DFT results

orthorhombic O$_{10}$Pb$_2$Ta$_3$Tl (Cmcm) / r2SCAN / electron effective mass m* 1.24 mₑ
tetragonal CsNi$_2$P$_2$ (I4/mmm) / phonons alone in PBEsol, at 300 K / 300 K mean free path of conduction electrons 5.4 nm